DFT results

LDA predicts that SrAu2ZnSn intermetallic in I-4m2, #119 has an electronic DOS in a window of about ±0.4 eV centered on the Fermi energy of 0.443 states/eV per atom. PBEsol gives a neutral C vacancy (next to 1 Ti and 5 Zr) in zirconium titanium carbide (Zr2TiC2) in C2/m, #12 (30 atoms per supercell) an electronic DOS in a window of about ±0.4 eV centered on the Fermi energy of 0.580 states/eV per atom. PBEsol predicts that Ga at the B position in manganese boride (MnB2) in P6/mmm, #191 (1 of 16 replaced) has an electronic DOS in a window of about ±0.4 eV centered on the Fermi energy of 0.289 states/eV per atom, a total spin magnetic moment of the cell of 0.001 Bohr magnetons and a maximum local spin moment of 2.119 Bohr magnetons. WC predicts that Si substituting for Al (next to 4 N) in Al5N4As in Cm (1 in 15) has an electronic DOS in a window of about ±0.4 eV centered on the Fermi energy of 0.077 states/eV per atom. WC predicts that Nb at the Zr position (site 3 of 3) in zirconium titanium nitride (Zr5Ti3N8) in P4/mmm, #123 (20% Nb substitution) has an electronic DOS in a window of about ±0.4 eV centered on the Fermi energy of 0.390 states/eV per atom. HSE06 gives cesium palladium copper chloride (Cs2PdCuCl6) in I4/mmm, #139 an electronic DOS in a window of about ±0.4 eV centered on the Fermi energy of 0.203 states/eV per atom. PBEsol predicts that Au at the Pt position (6-fold site) in La3Pt4Ga4 intermetallic in C2/m, #12 (1 of 12 replaced) has an electronic DOS in a window of about ±0.4 eV centered on the Fermi energy of 0.501 states/eV per atom. PBEsol gives Ag substituting for Mg in BaCaMgAu2 in I-4m2 (1 in 5) an electronic DOS in a window of about ±0.4 eV centered on the Fermi energy of 0.593 states/eV per atom. r²SCAN predicts that BaZn2AlSn intermetallic in I4mm, #107 has an electronic DOS in a window of about ±0.4 eV centered on the Fermi energy of 0.322 states/eV per atom. optPBE-vdW gives Cu8Ti3 intermetallic in C2/m, #12 an electronic DOS in a window of about ±0.4 eV centered on the Fermi energy of 0.732 states/eV per atom, a spin polarisation in the vicinity of the Fermi level of 3.37 % and a maximum local spin moment of 0.316 Bohr magnetons. HSE06 gives a neutral O vacancy (4-fold site) in tetragonal NbO3Sr (40 atoms per supercell) an electronic DOS in a window of about ±0.4 eV centered on the Fermi energy of 0.228 states/eV per atom. r²SCAN gives hafnium iridium boride (HfIr3B4) in P-3, #147 an electronic DOS in a window of about ±0.4 eV centered on the Fermi energy of 0.244 states/eV per atom. rev-vdW-DF2 gives Mg2Pt9Ag intermetallic in P4/mmm, #123 an electronic DOS in a window of about ±0.4 eV centered on the Fermi energy of 0.795 states/eV per atom. r2SCAN+D3(BJ) predicts that H substituting for N (next to 5 Sc and 1 Ti) in Sc3TiN4 in Cmmm (1 in 16) has an electronic DOS in a window of about ±0.4 eV centered on the Fermi energy of 0.234 states/eV per atom. PBEsol predicts that W substituting for Y in Ca3LaY3Te8 in R-3m (1 in 6) has an electronic DOS in a window of about ±0.4 eV centered on the Fermi energy of 0.379 states/eV per atom. LDA gives a neutral Rh-on-Co antisite defect in Rh2CoAl3 intermetallic in P4/mmm, #123 (24 atoms per supercell) an electronic DOS in a window of about ±0.4 eV centered on the Fermi energy of 0.315 states/eV per atom, a total spin magnetic moment of the cell of 0.000 Bohr magnetons and a maximum local spin moment of 0.000 Bohr magnetons. HISS predicts that a neutral N self-interstitial in strontium calcium zinc nitride (SrCa2ZnN) in P4/mmm, #123 (30 atoms per supercell) has an electronic DOS in a window of about ±0.4 eV centered on the Fermi energy of 0.470 states/eV per atom. LDA predicts that Pd at the Mn position in orthorhombic Al6Mn (1 of 6 replaced) has an electronic DOS in a window of about ±0.4 eV centered on the Fermi energy of 0.317 states/eV per atom. PBEsol gives Sn at the Al position (12-fold site) in G-phase Al16Ni7Ti6 (1 of 16 replaced) an electronic DOS in a window of about ±0.4 eV centered on the Fermi energy of 0.442 states/eV per atom. GAM gives a neutral Sn vacancy (site 3 of 3) in tin mercury selenide (Sn5HgSe6) in C2/m, #12 (36 atoms per supercell) an electronic DOS in a window of about ±0.4 eV centered on the Fermi energy of 0.322 states/eV per atom. HISS predicts that a neutral Rh vacancy (4-fold site) in YRh6Si4 in P-6m2 (33-atom cell) has an electronic DOS in a window of about ±0.4 eV centered on the Fermi energy of 0.248 states/eV per atom. HSE06 gives a Sn substitutional in Ni in Fm-3m, #225 (1 of 27 replaced) (remark: doubtful: the cells may be in different spin or electronic states, so their differences needn't come from the stated change) an electronic DOS in a window of about ±0.4 eV centered on the Fermi energy of 0.318 states/eV per atom, a spin polarisation in the vicinity of the Fermi level of -20.14 %, a total spin magnetic moment of the cell of 22.61 Bohr magnetons and a maximum local spin moment of 1.093 Bohr magnetons. r²SCAN gives O substituting for N (next to 3 Nb and 3 Ta) in TaNb2CN2 in P-6m2 (1 in 16) an electronic DOS in a window of about ±0.4 eV centered on the Fermi energy of 0.289 states/eV per atom. LDA gives Co at the Mn position in L12 MnPt3 (25% Co substitution) an electronic DOS in a window of about ±0.4 eV centered on the Fermi energy of 1.079 states/eV per atom, a spin polarisation in the vicinity of the Fermi level of -0.33 %, a total spin magnetic moment of the cell of 15.28 Bohr magnetons and a maximum local spin moment of 3.507 Bohr magnetons. r2SCAN+rVV10 predicts that As at the Cu position in L12 AuCu3 in Pm-3m, #221 (1 of 24 replaced) has an electronic DOS in a window of about ±0.4 eV centered on the Fermi energy of 0.302 states/eV per atom. vdW-DF3-opt1 predicts that PdW15 intermetallic in R-3m, #166 (closely spaced impurity pair) has an electronic DOS in a window of about ±0.4 eV centered on the Fermi energy of 0.559 states/eV per atom. HSE12 gives Te substituting for Se (site 2 of 6) in HfZrTaSe6 in P3m1 (1 in 24) an electronic DOS in a window of about ±0.4 eV centered on the Fermi energy of 0.207 states/eV per atom. r²SCAN gives gold gallium germanide (Au5Ga2Ge2) in C2/m, #12 an electronic DOS in a window of about ±0.4 eV centered on the Fermi energy of 0.341 states/eV per atom. r2SCAN+rVV10 predicts that barium magnesium silicide (Ba2Mg3Si4) in C2/m, #12 has an electronic DOS in a window of about ±0.4 eV centered on the Fermi energy of 0.253 states/eV per atom. BEEF-vdW predicts that As at the Si position in yttrium silicide (YSi2) in P6/mmm, #191 (12.5% As substitution) has an electronic DOS in a window of about ±0.4 eV centered on the Fermi energy of 0.497 states/eV per atom. r2SCAN+SOC predicts that I at the Te position in Sc2SeTe in R3m, #160 (25% I substitution) has an electronic DOS in a window of about ±0.4 eV centered on the Fermi energy of 0.592 states/eV per atom. r²SCAN predicts that a neutral H interstitial defect in MnFe5CoNi intermetallic in Immm, #71 (32 atoms per supercell) has an electronic DOS in a window of about ±0.4 eV centered on the Fermi energy of 0.653 states/eV per atom, a spin polarisation in the vicinity of the Fermi level of -46.56 %, a total spin magnetic moment of the cell of 77.45 Bohr magnetons and a maximum local spin moment of 3.051 Bohr magnetons.